Simulation summary

formula, symmetry, system, functional, result
RbP3, I4/mcm, -, r²SCAN+D3(BJ), mean electronic relative permittivity 4.825; long-wavelength refractive index (mean over directions) 2.196
FrKBr2, R-3m, -, r2SCAN, mean electronic relative permittivity 2.527; long-wavelength refractive index (mean over directions) 1.590; birefringence (extraordinary less ordinary index) 0.013
AgTlGeF6, P312, -1.5% biaxial strain in the (0001) plane, PBEsol, mean electronic relative permittivity 2.490; long-wavelength refractive index (mean over directions) 1.578; birefringence (extraordinary less ordinary index) -0.023; lowest optical phonon at the zone centre (negative if imaginary) -28.47 cm⁻¹
Mg3Zn2S2SeTe2, Cm, -, r2SCAN, mean electronic relative permittivity 5.261; long-wavelength refractive index (mean over directions) 2.294